Simulation summary

Formula & Case & Theory & Remark & Result \\
\hline
the aqueous cleavage of the Si-Si bond of Si(SiH3)2(OH)-SiH3 (a cluster model of silicon) by HF2⁻ & no further explicit waters, etchant at 1 mol/L, associative path & DLPNO-CCSD(T)/CBS//B3LYP-D4 plus ωB97M-V/SMD solvation & this method missed its lab check; with so few waters the separated reactants lie too high, so the etchant seems too reactive & ΔG$_{RC}$ relative to isolated reactants (T = 25 °C) 3.7 kJ mol⁻¹; ΔG‡(TS1) vs. separated reactants (Si–F formation + H transfer, 25 °C) 60.5 kJ mol⁻¹; Gibbs free energy change for forming the intermediate adduct from the separated reactants at 25 °C 27.5 kJ mol⁻¹; G$_{rel}$ of TS2 (Si–Si scission + 2 H transfers, 25 °C, zero at isolated reactants) 63.6 kJ mol⁻¹; ΔG of the product complex vs. separated reactants (25 °C) -102.5 kJ mol⁻¹ \\
aqueous cleavage of the Si-Si bond of Si(SiH3)(NH2)(OH)-SiH3 (a cluster model of silicon with nitrogen) by water & +3 explicit H2O, pure H2O, associative & DLPNO-CCSD(T)/CBS//B3LYP-D4 plus ωB97M-V/SMD solvation & this method missed its lab check & ΔG$_{RC}$ relative to isolated reactants (T = 25 °C) 16.6 kJ mol⁻¹; free energy of activation from the separated reactants to the first transition state at 25 °C (Si–O bond formation with 2 hydrogen transfers) 83.1 kJ mol⁻¹; Gibbs free energy change for forming the intermediate adduct from the separated reactants at 25 °C 6.3 kJ mol⁻¹; relative Gibbs free energy of transition state 2 at 25 °C (Si–Si bond cleavage and H transfer, separated reactants taken as zero) 58.8 kJ mol⁻¹; ΔG of the product complex vs. separated reactants (25 °C) -101.9 kJ mol⁻¹ \\
Ge-Ge bond oxidation by aqueous H$_{2}$O$_{2}$ in wet etching of germanium (modeled as a Ge(GeH$_{3}$)$_{2}$(OH)-GeH$_{3}$ cluster) & one-step oxidation, [etchant] = 1 M, 3 extra explicit H2O & PBE0-D3(BJ)/SMD//B3LYP-D4 & this method missed its lab check & ΔG$_{RC}$ relative to isolated reactants (T = 25 °C) 18.4 kJ mol⁻¹; Gibbs energy of the transition state relative to the separated reactants (2 Ge-O bonds form, Ge-Ge breaks, O-O breaks and 2 H transfers, 25 °C) 134.1 kJ/mol; ΔG of the product complex vs. separated reactants (25 °C) -337.2 kJ mol⁻¹ \\
the aqueous cleavage of the Ge-Si bond of Ge(SiH3)(OH)2-SiH3 (a cluster model of SiGe) by HF2⁻ & 3 further explicit waters, etchant at 1 mol/L, associative path & ωB97M-V/C-PCM//B3LYP-D4 & this method missed its lab check & ΔG$_{RC}$ relative to isolated reactants (T = 25 °C) 16.9 kJ mol⁻¹; Gibbs energy of activation Δ‡G for TS1 measured from the isolated reactants (formation of the Ge-F bond, 25 °C) 53.6 kJ mol⁻¹; free-energy difference at 25 °C (first intermediate, an adduct, minus separated reactants) 27.6 kJ mol⁻¹; G$_{rel}$(TS2) at 25 °C (Ge–Si bond rupture, isolated reactants = 0) 127.5 kJ mol⁻¹; relative Gibbs energy ΔG of INT2 (bond cleaved, incoming group bound to the central atom, 25 °C, separated reactants as zero) 121.1 kJ mol⁻¹; free energy of the third activated complex (H transfer) relative to the sum of the individual reactant free energies at 25 °C 122.6 kJ mol⁻¹ \\
aqueous cleavage of the Si-C bond of Si(OH)3-CH2OH (a cluster model of a low-k film, as made or after a plasma) by F⁻ & plus 3 explicit H2O, etchant conc. 1 M, proceeding associatively & DLPNO-CCSD(T)/CBS//B3LYP-D4 plus ωB97M-V/SMD solvation & this method missed its lab check & ΔG$_{RC}$ relative to isolated reactants (T = 25 °C) 17.2 kJ mol⁻¹; Gibbs energy of activation Δ‡G for TS1 measured from the isolated reactants (formation of the Si-F bond, 25 °C) 39.1 kJ mol⁻¹; Gibbs free energy change for forming the intermediate adduct from the separated reactants at 25 °C 23.7 kJ mol⁻¹; relative free energy of TS2 at 25 °C (Si-C cleavage and H transfer, separated reactants taken as zero) 139.5 kJ mol⁻¹; ΔG of the product complex vs. separated reactants (25 °C) -89.6 kJ mol⁻¹ \\
aqueous cleavage of the Hf-O bond of Hf(OH)3-OY(OH)2(H2O) (a cluster model of doped or mixed HfO2) by OH⁻ & 3 additional explicit water molecules, 1 M etchant, hydrolysis & r2SCAN-D4/SMD//B3LYP-D4 & this method missed its lab check; includes the metal's uptake of water; the metal may hold too few waters; forms with a further bridge, which can be much lower, were left out & ΔG$_{RC}$ relative to isolated reactants (T = 25 °C) -117.8 kJ mol⁻¹; Gibbs free energy of activation for Hf–O bond cleavage at 25 °C relative to the separated reactants -61.8 kJ mol⁻¹; ΔG of the product complex vs. separated reactants (25 °C) -70.1 kJ mol⁻¹ \\
aqueous cleavage of the Si-H bond of Si(SiH3)(CH3)(OH)-H (a cluster model of silicon with carbon) by F⁻ & plus 3 explicit H2O, etchant conc. 1 M, proceeding associatively & ωB97M-V/SMD//B3LYP-D4 & this method missed its lab check & ΔG$_{RC}$ relative to isolated reactants (T = 25 °C) 20.9 kJ mol⁻¹; free-energy difference at 25 °C (first intermediate, an adduct, minus separated reactants) 43.6 kJ mol⁻¹; G$_{rel}$(TS2) at 25 °C (Si–H bond rupture, isolated reactants = 0) 82.7 kJ mol⁻¹; relative Gibbs energy ΔG of INT2 (bond cleaved, incoming group bound to the central atom, 25 °C, separated reactants as zero) 66.9 kJ mol⁻¹; ΔG of the product complex vs. separated reactants (25 °C) -54.6 kJ mol⁻¹ \\
H$_{3}$O⁺-mediated Si–O bond hydrolysis in Si(OSiH$_{3}$)(OH)$_{2}$–OSiH$_{3}$ (SiO$_{2}$ cluster model) in aqueous solution & plus 3 explicit H2O, etchant conc. 1 M, proceeding associatively & LC-ωPBE-D3(BJ)/SMD//B3LYP-D4 & this method missed its lab check; probably too high, as the hydronium must stay beside the bond & ΔG$_{RC}$ relative to isolated reactants (T = 25 °C) 32.8 kJ mol⁻¹; Gibbs energy of activation Δ‡G for TS1 measured from the isolated reactants (formation of the Si-O bond, 25 °C) 86.6 kJ mol⁻¹; free-energy difference at 25 °C (first intermediate, an adduct, minus separated reactants) 83.7 kJ mol⁻¹; ΔG‡(TS2, H transfer) measured from the separated reactants at 25 °C 86.7 kJ mol⁻¹; Gibbs free energy of the second intermediate (adduct) relative to the separated reactants at 25 °C 76.5 kJ mol⁻¹; relative Gibbs energy of TS3 (Si-O scission and H transfer, 25 °C, separated reactants = 0) 83.9 kJ mol⁻¹ \\
aqueous cleavage of the Si-O bond of Si(CH3)3-OSi(OH)3 (a cluster model of a silylated oxide or low-k film) by H3PO4 & direct mechanism with no adduct intermediate, 3 additional explicit waters, etchant concentration 1 mol/L & ωB97M-V/SMD//B3LYP-D4 & this method missed its lab check & ΔG$_{RC}$ relative to isolated reactants (T = 25 °C) 15.8 kJ mol⁻¹; Gibbs energy of the transition state relative to the separated reactants (Si-O forms, Si-O breaks and H transfer, 25 °C) 102.8 kJ/mol; ΔG of the product complex vs. separated reactants (25 °C) 14.8 kJ mol⁻¹ \\
aqueous oxidation of the Si-Si bond of Si(SiH3)(PH2)(OH)-SiH3 (a cluster model of silicon with phosphorus) by HO2⁻ & extra explicit H2O: 3, etchant: 1 mol/L, reaction type: multistep oxidation & PBE0-D3(BJ)/SMD//B3LYP-D4 & this method missed its lab check & ΔG$_{RC}$ relative to isolated reactants (T = 25 °C) -20.9 kJ mol⁻¹; Gibbs energy of activation Δ‡G for TS1 measured from the isolated reactants (formation of the Si-O bond, 25 °C) 22.9 kJ mol⁻¹; Gibbs free energy change for forming the intermediate adduct from the separated reactants at 25 °C 1.9 kJ mol⁻¹; second transition-state free energy at 25 °C for silicon–oxygen bond formation with hydrogen transfer and cleavage of the Si–Si and O–O bonds, referenced to infinitely separated reactants 15.1 kJ mol⁻¹; ΔG of the product complex vs. separated reactants (25 °C) -518.2 kJ mol⁻¹ \\
the aqueous cleavage of the Si-Ge bond of SiH(GeH3)F-GeH3 (a cluster model of SiGe) by HF & 3 further explicit waters, etchant at 1 mol/L, associative path & LC-ωPBE-D3(BJ)/SMD//B3LYP-D4 & this method missed its lab check & ΔG$_{RC}$ relative to isolated reactants (T = 25 °C) 28.5 kJ mol⁻¹; ΔG‡(TS1) vs. separated reactants (Si–F formation + H transfer, 25 °C) 27.7 kJ mol⁻¹; free-energy difference at 25 °C (first intermediate, an adduct, minus separated reactants) 24.8 kJ mol⁻¹; G$_{rel}$(TS2) at 25 °C (Si–Ge bond rupture, isolated reactants = 0) 89.4 kJ mol⁻¹; relative Gibbs energy ΔG of INT2 (bond cleaved, incoming group bound to the central atom, 25 °C, separated reactants as zero) 72.5 kJ mol⁻¹; free energy of the third activated complex (H transfer) relative to the sum of the individual reactant free energies at 25 °C 99.9 kJ mol⁻¹ \\
aqueous cleavage of the B-O bond of B(OH)2-OSi(OH)3 (a cluster model of borosilicate glass) by water (helped by H2PO4⁻) & plus 3 explicit H2O, etchant conc. 1 M, proceeding associatively & ωB97M-V/C-PCM//B3LYP-D4 & this method missed its lab check & ΔG$_{RC}$ relative to isolated reactants (T = 25 °C) 3.0 kJ mol⁻¹; Gibbs energy of activation Δ‡G for TS1 measured from the isolated reactants (formation of the B-O bond, 25 °C) 21.4 kJ mol⁻¹; free-energy difference at 25 °C (first intermediate, an adduct, minus separated reactants) 13.3 kJ mol⁻¹; ΔG‡(TS2, H transfer) measured from the separated reactants at 25 °C 12.1 kJ mol⁻¹; Gibbs free energy of the second intermediate (adduct) relative to the separated reactants at 25 °C 10.9 kJ mol⁻¹; relative Gibbs energy of TS3 (B-O scission and H transfer, 25 °C, separated reactants = 0) 26.2 kJ mol⁻¹ \\
Si–N scission by H2O (aq, H$_{3}$PO$_{4}$-assisted) at corner SiF-NH of cage Si$_{4}$(NH)$_{6}$ (Si3N4 cluster model, H at other corners) & plus 3 explicit H2O, etchant conc. 1 M, proceeding associatively & LC-ωPBE-D3(BJ)/SMD//B3LYP-D4 & this method missed its lab check & ΔG$_{RC}$ relative to isolated reactants (T = 25 °C) 3.4 kJ mol⁻¹; Gibbs energy of activation Δ‡G for TS1 measured from the isolated reactants (formation of the Si-O bond, 25 °C) 13.5 kJ mol⁻¹; free-energy difference at 25 °C (first intermediate, an adduct, minus separated reactants) -9.2 kJ mol⁻¹; Gibbs free energy of the second intermediate (adduct) relative to the separated reactants at 25 °C -22.1 kJ mol⁻¹; relative Gibbs energy of intermediate 3 (adduct, 25 °C, separated reactants = 0) -50.3 kJ mol⁻¹; relative Gibbs energy of TS4 (Si-N bond breaking, 25 °C, separated reactants set to zero) -40.6 kJ mol⁻¹ \\
aqueous Si(OH)F$_{2}$-OSiH$_{3}$ + HF$_{2}$⁻ reaction (Si–O cleavage, SiO$_{2}$ cluster model) & plus 4 explicit H2O, etchant conc. 1 M, proceeding associatively & ωB97M-V/C-PCM//B3LYP-D4 & this method missed its lab check & ΔG$_{RC}$ relative to isolated reactants (T = 25 °C) 19.1 kJ mol⁻¹; free energy of activation from the separated reactants to the first transition state at 25 °C (Si–F bond formation with 2 hydrogen transfers) 31.1 kJ mol⁻¹; free-energy difference at 25 °C (first intermediate, an adduct, minus separated reactants) -8.3 kJ mol⁻¹; Gibbs free energy of TS2 (Si–F bond formation with H transfer) relative to the separated reactants at 25 °C 22.0 kJ mol⁻¹; Gibbs free energy of the second intermediate (adduct) relative to the separated reactants at 25 °C 11.1 kJ mol⁻¹; relative Gibbs energy of intermediate 3 (adduct, 25 °C, separated reactants = 0) -3.4 kJ mol⁻¹ \\
aqueous cleavage of the Ga-O bond of Ga(OH)2(H2O)-OSn(OH)3 (a cluster model of an oxide of In, Ga, Zn or Sn, such as IGZO or ITO) by OH⁻ & 3 additional explicit water molecules, 1 M etchant, hydrolysis & PBE0-D3(BJ)/SMD//B3LYP-D4 & this method missed its lab check; includes the metal's uptake of water; the metal may hold too few waters; forms with a further bridge, which can be much lower, were left out & ΔG$_{RC}$ relative to isolated reactants (T = 25 °C) -100.5 kJ mol⁻¹; Gibbs free energy of activation for Ga–O bond cleavage at 25 °C relative to the separated reactants -75.3 kJ mol⁻¹; ΔG of the product complex vs. separated reactants (25 °C) -80.5 kJ mol⁻¹ \\
acid hydrolysis of the Si–C bond in Si(OH)$_{3}$-CH$_{2}$SiH$_{3}$ (a cluster model of SiC or SiCO) by H$_{3}$O⁺ in aqueous solution & direct mechanism with no adduct intermediate, 4 additional explicit waters, etchant concentration 1 mol/L & r2SCAN-D4/SMD//B3LYP-D4 & this method missed its lab check; probably too high, as the hydronium must stay beside the bond & ΔG$_{RC}$ relative to isolated reactants (T = 25 °C) 16.7 kJ mol⁻¹; G(TS1) − G(separated reactants) for H transfer at 25 °C 142.6 kJ mol⁻¹; ΔG(INT) vs. separated reactants (bond intact, 25 °C) 120.1 kJ mol⁻¹; Gibbs energy of the second transition state relative to the separated reactants (Si-O forms, Si-C breaks and H transfer, 25 °C) 137.5 kJ/mol; ΔG of the product complex vs. separated reactants (25 °C) -57.3 kJ mol⁻¹ \\
Si-O bond-breaking step in wet etching of low-k OSG (modeled by the Si(CH$_{3}$)$_{3}$-OH cluster) by aqueous F⁻ & plus 3 explicit H2O, etchant conc. 1 M, proceeding associatively & ωB97M-V/C-PCM//B3LYP-D4 & this method missed its lab check & ΔG$_{RC}$ relative to isolated reactants (T = 25 °C) 27.4 kJ mol⁻¹; Gibbs energy of activation Δ‡G for TS1 measured from the isolated reactants (formation of the Si-F bond, 25 °C) 86.7 kJ mol⁻¹; Gibbs free energy change for forming the intermediate adduct from the separated reactants at 25 °C 68.9 kJ mol⁻¹; G$_{rel}$(TS2) at 25 °C (Si–O bond rupture, isolated reactants = 0) 94.9 kJ mol⁻¹; ΔG of the product complex vs. separated reactants (25 °C) 79.7 kJ mol⁻¹ \\
HF-induced In–O bond scission in In(OH)$_{2}$(H$_{2}$O)-OSi(OH)$_{3}$ (a cluster representing indium silicate) in water & 3 additional explicit H₂O, etchant at 1 mol L⁻¹, path starting with binding of the new group at the metal center & PBE0-D3(BJ)/SMD//B3LYP-D4 & this method missed its lab check; includes the metal's uptake of water; the metal may hold too few waters; forms with a further bridge, which can be much lower, were left out & ΔG$_{RC}$ relative to isolated reactants (T = 25 °C) -39.2 kJ mol⁻¹; Gibbs energy of activation Δ‡G for TS1 measured from the isolated reactants (formation of the In-F bond, 25 °C) -15.1 kJ mol⁻¹; relative Gibbs energy of intermediate 1 (bond intact, new group other than H2O on the metal center, 25 °C, separated reactants = 0) -44.3 kJ mol⁻¹; TS2 free energy vs. free reactants (2 H transfers, 25 °C) -23.9 kJ mol⁻¹; ΔG of the second intermediate vs. separated reactants (bond intact, new ligand other than H2O on the metal, 25 °C) -29.1 kJ mol⁻¹; TS3 free energy vs. free reactants (In-O bond rupture, 25 °C) -16.3 kJ mol⁻¹ \\
reaction of F⁻(aq) with the silicon nitride model cage Si$_{4}$(NH)$_{6}$ that breaks the Si–N bond of SiH-NH at one corner (remaining corners terminated with H) & plus 3 explicit H2O, etchant conc. 1 M, proceeding associatively & ωB97M-V/C-PCM//B3LYP-D4 & this method missed its lab check & ΔG$_{RC}$ relative to isolated reactants (T = 25 °C) 32.2 kJ mol⁻¹; Gibbs energy of activation Δ‡G for TS1 measured from the isolated reactants (formation of the Si-F bond, 25 °C) 55.5 kJ mol⁻¹; free-energy difference at 25 °C (first intermediate, an adduct, minus separated reactants) 32.7 kJ mol⁻¹; ΔG‡(TS2, H transfer) measured from the separated reactants at 25 °C 45.3 kJ mol⁻¹; Gibbs free energy of the second intermediate (adduct) relative to the separated reactants at 25 °C 35.7 kJ mol⁻¹; ΔG of the product complex vs. separated reactants (25 °C) -57.6 kJ mol⁻¹ \\
aqueous cleavage of the Si-H bond of SiH(SiH3)2-H (a cluster model of silicon) by water (helped by F⁻) & plus 3 explicit H2O, etchant conc. 1 M, proceeding associatively & r2SCAN-D4/SMD//B3LYP-D4 & this method missed its lab check & ΔG$_{RC}$ relative to isolated reactants (T = 25 °C) 28.7 kJ mol⁻¹; free energy of activation from the separated reactants to the first transition state at 25 °C (Si–O bond formation with 2 hydrogen transfers) 89.0 kJ mol⁻¹; Gibbs free energy change for forming the intermediate adduct from the separated reactants at 25 °C 92.3 kJ mol⁻¹; ΔG‡ of TS2 measured from the separated reactants at 25 °C (Si–H scission and 2 H transfers) 95.1 kJ mol⁻¹; ΔG of the product complex vs. separated reactants (25 °C) -28.1 kJ mol⁻¹ \\
the aqueous cleavage of the Ge-H bond of Ge(GeH3)2(SiH3)-H (a cluster model of SiGe) by water & 3 further explicit waters, in pure water, direct path with no adduct & PBE0-D3(BJ)/SMD//B3LYP-D4 & this method missed its lab check & ΔG$_{RC}$ relative to isolated reactants (T = 25 °C) 20.8 kJ mol⁻¹; relative Gibbs free energy of the TS for Ge–O formation, Ge–H cleavage and 4 H transfers at 25 °C (separated reactants = 0) 187.0 kJ mol⁻¹; ΔG of the product complex vs. separated reactants (25 °C) 29.5 kJ mol⁻¹ \\
the aqueous cleavage of the Ge-Si bond of Ge(SiH3)(OH)2-SiH3 (a cluster model of SiGe) by H3PO4 & 3 further explicit waters, etchant at 1 mol/L, direct path with no adduct & ωB97M-V/C-PCM//B3LYP-D4 & this method missed its lab check & ΔG$_{RC}$ relative to isolated reactants (T = 25 °C) 15.3 kJ mol⁻¹; ΔG(separated reactants → intermediate) at 25 °C, with the bond cleaved and a new substituent on the central atom 153.9 kJ mol⁻¹; TS2 free energy vs. free reactants (2 H transfers, 25 °C) 167.2 kJ mol⁻¹; ΔG of the product complex vs. separated reactants (25 °C) -14.1 kJ mol⁻¹ \\
B–O cleavage of [B(OH)F$_{2}$-OSiH$_{3}$]⁻(aq) by HF$_{2}$⁻(aq) (borosilicate glass cluster model) & with 3 extra water molecules treated explicitly, 1 mol L⁻¹ etchant, via a dissociative pathway & PBE0-D3(BJ)/SMD//B3LYP-D4 & this method missed its lab check; continuum solvation is poor at so high a charge & ΔG$_{RC}$ relative to isolated reactants (T = 25 °C) 23.9 kJ mol⁻¹; ΔG of INT relative to isolated reactants at 25 °C (bond broken, vacated site empty) 80.3 kJ mol⁻¹; ΔG of the product complex vs. separated reactants (25 °C) 13.6 kJ mol⁻¹ \\
the aqueous oxidation of the Ge-H bond of Ge(GeH3)2(OH)-H (a cluster model of germanium) by H2O2 & 3 further explicit waters, etchant at 1 mol/L, one-step oxidation & PBE0-D3(BJ)/SMD//B3LYP-D4 & this method missed its lab check & ΔG$_{RC}$ relative to isolated reactants (T = 25 °C) 16.3 kJ mol⁻¹; Gibbs energy of the transition state relative to the separated reactants (Ge-O forms, H-O forms, Ge-H breaks, O-O breaks and H transfer, 25 °C) 119.5 kJ/mol; ΔG of the product complex vs. separated reactants (25 °C) -366.1 kJ mol⁻¹ \\